Compound, Symmetry, Functional, Electronic density of states at the Fermi level N(EF) [per eV per atom]
Cs2URu3O12, "R-3m, no. 166", r2SCAN, 0.22
TaW2Mo3, "P4/mmm, no. 123", r2SCAN, 0.44
ScAmSe3, Cmcm, r2SCAN, 0.56
Ba14SrIr, Imm2, r2SCAN, 0.83